First-principles data

When Pd2Ni3Se8 in #12 is calculated with r²SCAN, the n(Ni 3d) per atom summed over filled states is 8.6, the occupied Ni 3d band centre relative to E_F is -2.59 eV, the n(Pd 4d) per atom summed over filled states is 9.0, the occupied Pd 4d band centre relative to E_F is -3.23 eV, the n(Se 4p) per atom summed over filled states is 4.3 and the occupied Se 4p band centre relative to E_F is -3.82 eV. We ran r²SCAN on Al4AuRhSr2 in #38 and found that its n(Rh 4d) per atom summed over filled states is 8.6, its occupied Rh 4d band centre relative to E_F is -2.70 eV, its n(Au 5d) per atom summed over filled states is 9.6, its occupied Au 5d band centre relative to E_F is -5.78 eV, its n(Al 3p) per atom summed over filled states is 2.5 and its occupied Al 3p band centre relative to E_F is -2.72 eV. When In4Li5 in #164 is calculated with r²SCAN, the n(In 5s) per atom summed over filled states is 1.2, the occupied In 5s band centre relative to E_F is -5.93 eV, the n(In 5p) per atom summed over filled states is 2.6 and the occupied In 5p band centre relative to E_F is -2.56 eV. When PtNaBr5 in #15 is calculated with r2SCAN+rVV10, the n(Pt 5d) per atom summed over filled states is 8.3, the Pt 5d-band center vs. VBM (occupied states) is -3.93 eV, the n(Br 4p) per atom summed over filled states is 5.3 and the Br 4p-band center vs. VBM (occupied states) is -2.22 eV.